SnPb4S3Se2 in Imm2, -1% (100) biaxial strain | GGA-PBEsol | atomic volume: 26.1 Å3/atom
AlGa3InSb5 in R3m, +2% (0001) biaxial strain | r2SCAN+SOC | strain energy: 8.105 meV per atom | average in-plane stress (σxx + σyy)/2 (tensile > 0): 2.064 GPa
MgLuCu3Ag in R3m | PET-OMAD-S (machine-learned potential) | elastic stiffness coefficient c44: 40.90 GPa | νH: 0.305 | speed of sound (longitudinal, polycrystalline): 4.270 km/s | aggregate shear-wave velocity VS: 2.261 km/s | Debye temperature from elastic wave velocities: 299.6 K
NaHClBr in Cm | AM05 | hole conductivity effective mass (directional harmonic mean): 2.184 m_0
Cu2Co2PtNi in P4/mmm, -0.5% biaxial strain in the (001) plane | r²SCAN | density of states N(E) averaged over approximately EF ± 0.2 eV: 0.704 states/eV per atom | spin polarization near the Fermi level: -50.14 % | maximum local spin moment: 2.042 μB | strain energy: 0.450 meV per atom | average in-plane stress (σxx + σyy)/2 (tensile > 0): -1.246 GPa
γ′-trinickel aluminide | LDA+SOC | magnetic moment per atom: 0.14 μ_B/atom [lab value: saturation moment per atom 0.0563 μB (magnetization measurement)]
Ag2H6N2IBr in Pm | TM | average electron effective mass: 0.34 m_0
Al2Co2Ge in P-3m1 | HSE (remark: without LO-TO splitting) | ω_max(Γ): 381 cm⁻¹